DFT results

## amorphous SiO$_2$ with 4.1 OH/nm², tricarbonyl(cycloheptatriene)molybdenum adsorbed on a full inhibitor layer of (dimethylamino)trimethylsilane (bound by SiMe3(NMe2) + H* → SiC3H9* + C2H7N; 2.8 per nm²), less one molecule per cell,, 1.45 nm² cell
transition-state theory on r²SCAN+rVV10 results
remark: not checked against measurements; one patch of a glass that a learned potential made; the slab has a lower form; with estimated vibrations
Arrhenius activation energy E$_a$,des for desorption of the intact molecule, T = 250 °C: 0.64 eV
log10 of the pre-exponential factor for molecular desorption in s⁻¹ at 250 °C: 17.9
lg(k$_{des}$/s⁻¹), molecular desorption, T = 150 °C: 10.3
lg(k$_{des}$/s⁻¹), molecular desorption, T = 250 °C: 11.7
lg(k$_{des}$/s⁻¹), molecular desorption, T = 350 °C: 12.7